DFT results

SrTiO₃/CaZrO₃ superlattice (perovskite structure, (111) orientation), period of 1 + 1 cation planes, relaxed to zero stress by r2SCAN+rVV10 (remark: not checked against measurements) => formation energy relative to 0.5 perovskite SrTiO₃ + 0.5 perovskite CaZrO₃ 135.2 meV per formula unit